First-principles data

We ran rev-vdW-DF2 on an adlayer of MoCp on Mo(111) (surface cell area 1.2 nm²) (remark: not checked against measurements) and found that its average formation energy per adsorbate at a coverage of 0.8 nm⁻², relative to bulk Mo and gas-phase CH4 and H2 is 3.32 eV, its average formation energy per adsorbate at a coverage of 1.7 nm⁻², relative to bulk Mo and gas-phase CH4 and H2 is 3.40 eV, its average formation energy per adsorbate at a coverage of 2.5 nm⁻², relative to bulk Mo and gas-phase CH4 and H2 is 3.54 eV and its average formation energy per adsorbate at a coverage of 3.3 nm⁻², relative to bulk Mo and gas-phase CH4 and H2 is 3.57 eV.
When an adlayer of atomic O on Si-terminated hexagonal MoSi2(10-11) (1.07 nm² cell) is calculated with r²SCAN+rVV10//rev-vdW-DF2 (remark: not checked against measurements; the surface itself rearranges), the mean energy of formation per adsorbate from O2(g) at 11.2 per nm² is -3.86 eV, the mean energy of formation per adsorbate from O2(g) at 13.1 per nm² is -3.85 eV, the mean energy of formation per adsorbate from O2(g) at 15.0 per nm² is -3.80 eV and the mean energy of formation per adsorbate from O2(g) at 21.6 per nm² is -3.74 eV.
When an adlayer of CH2CHCH2 on Ni-terminated δ-Ni2Si(100) (axes b < a < c) (1.05 nm² cell) is calculated with optB88-vdW//rev-vdW-DF2 (remark: not checked against measurements), the E_form per adsorbate (mean, 6.7 nm⁻², reference states CH4(g), H2(g)) is 2.97 eV.
We ran r²SCAN+rVV10//rev-vdW-DF2 on an adlayer of CH3CH(CH2)CH3 on Al-terminated γ-TiAl(110) (1.37 nm² cell) (remark: not checked against measurements; the surface itself rearranges; at best metastable in rev-vdW-DF2; the slab's lower magnetic state isn't used) and found that its E_form per adsorbate (mean, 5.8 nm⁻², reference states CH4(g), H2(g)) is 3.19 eV.
When an adlayer of Cp on Ru(10-15) (1.35 nm² cell) is calculated with optB88-vdW//rev-vdW-DF2 (remark: not checked against measurements; a forced packing, past saturation), the E_form per adsorbate (mean, 5.2 nm⁻², reference states CH4(g), H2(g)) is 5.07 eV.
When CH3O adlayer on Al-terminated Al3Ti(110) (surface cell area 1.4 nm²) is calculated with rev-vdW-DF2 (remark: not checked against measurements; the surface itself rearranges), the E_f/adsorbate (mean) at 8.6 per nm², gas references CH4, H2O and H2 is -0.21 eV and the E_f/adsorbate (mean) at 10.0 per nm², gas references CH4, H2O and H2 is -0.18 eV.
We ran r²SCAN+rVV10//rev-vdW-DF2 on an overlayer of O atoms on the mixed Si/Ti termination of C54-type TiSi2(131) (axes chosen so that a < b < c) (surface cell area 1.11 nm²) (remark: not checked against measurements; the surface itself rearranges) and found that its mean energy of formation per adsorbate from O2(g) at 8.1 per nm² is -4.14 eV and its mean energy of formation per adsorbate from O2(g) at 10.9 per nm² is -4.06 eV.
We ran optB88-vdW//rev-vdW-DF2 on surface-bound CH3C on the mixed Al/Ni-terminated (110) plane of NiAl (surface cell area 0.94 nm²) (remark: not checked against measurements) and found that its E_form per adsorbate (mean, 7.5 nm⁻², reference states CH4(g), H2(g)) is 2.21 eV, its E_form per adsorbate (mean, 8.5 nm⁻², reference states CH4(g), H2(g)) is 2.24 eV and its E_form per adsorbate (mean, 9.6 nm⁻², reference states CH4(g), H2(g)) is 2.54 eV.
We ran rev-vdW-DF2 on an adlayer of atomic Si on Co/Si-terminated CoSi2(110) (1.21 nm² cell) (remark: not checked against measurements; at best metastable in rev-vdW-DF2) and found that its E_form per adsorbate (mean, 16.5 nm⁻², reference states SiH4(g), H2(g)) is -0.24 eV.
When OH/IrSi(011), Si-terminated (axes b < a < c) (surface cell area 1.57 nm²) is calculated with rev-vdW-DF2 (remark: not checked against measurements; the surface itself rearranges; lies above a mixture of thinner and denser layers in rev-vdW-DF2; the thin slab's top layer has slid), the E_form per adsorbate (mean, 15.3 nm⁻², reference states H2O(g), H2(g)) is -0.46 eV.
When a layer of Cl adatoms on the Si-terminated TiSi(210) surface (b < c < a setting) (surface cell area 0.97 nm²) is calculated with rev-vdW-DF2 (remark: not checked against measurements), the mean energy of formation per adsorbate from Cl2(g) at 1.0 per nm² is -2.32 eV, the mean energy of formation per adsorbate from Cl2(g) at 2.1 per nm² is -2.32 eV, the mean energy of formation per adsorbate from Cl2(g) at 3.1 per nm² is -2.28 eV, the mean energy of formation per adsorbate from Cl2(g) at 4.1 per nm² is -2.26 eV, the mean energy of formation per adsorbate from Cl2(g) at 6.2 per nm² is -2.15 eV and the mean energy of formation per adsorbate from Cl2(g) at 7.2 per nm² is -2.09 eV.
We ran optB88-vdW//rev-vdW-DF2 on layer of C adatoms on the (0001) surface of Co (surface cell area 0.85 nm²) (remark: not checked against measurements; lies above a mixture of thinner and denser layers in rev-vdW-DF2) and found that its E_form per adsorbate (mean, 4.7 nm⁻², reference states CH4(g), H2(g)) is 1.91 eV.
We ran rev-vdW-DF2 on an adlayer of OH on Ni/Si-terminated NiSi(010) (axes b < a < c) (1.16 nm² cell) (remark: not checked against measurements; the surface itself rearranges; may be far too high, as forms that rebuild the surface were set aside) and found that its E_form per adsorbate (mean, 13.9 nm⁻², reference states H2O(g), H2(g)) is -0.85 eV.
We ran optB88-vdW//rev-vdW-DF2 on an adlayer of RhCp on Rh(211) (surface cell area 1.78 nm²) (remark: not checked against measurements) and found that its average formation energy per adsorbate at a coverage of 4.5 nm⁻², relative to bulk Rh and gas-phase CH4 and H2 is 4.78 eV.
We ran RPBE//rev-vdW-DF2 on the RuSi(110) surface in the CsCl structure, terminated by Ru and Si together, with adsorbed N atoms (surface cell area 0.97 nm²) (remark: not checked against measurements) and found that its mean energy of formation per adsorbate from N2(g) at 1.0 per nm² is 0.44 eV.
When an adlayer of atomic F on N-terminated ε-TaN(10-11) (1.12 nm² cell) is calculated with RPBE//rev-vdW-DF2 (remark: not checked against measurements; the surface itself rearranges; at best metastable in rev-vdW-DF2; lies above a mixture of thinner and denser layers in rev-vdW-DF2), the mean energy of formation per adsorbate from F2(g) at 16.1 per nm² is -3.51 eV.